Computed values

With collision-limit rate theory on PBE0-D3(BJ)//ωB97X-D3(BJ), we obtain for the gas-phase ligand exchange Mo(CH2CHCH2)4 + AlCl3 → Mo(CH2CHCH2)3Cl + Al(CH2CHCH2)Cl2 (remark: not checked against measurements; no saddle was found, and the real rate may be far lower; one step's saddle wasn't found in DFT) an upper limit to log₁₀ k at 100 °C (high-pressure limit, k in cm³ molecule⁻¹ s⁻¹) of -15.3, an upper limit to log₁₀ k at 200 °C (high-pressure limit, k in cm³ molecule⁻¹ s⁻¹) of -13.4, an upper limit to log₁₀ k at 300 °C (high-pressure limit, k in cm³ molecule⁻¹ s⁻¹) of -12.1 and an upper limit to log₁₀ k at 400 °C (high-pressure limit, k in cm³ molecule⁻¹ s⁻¹) of -11.3.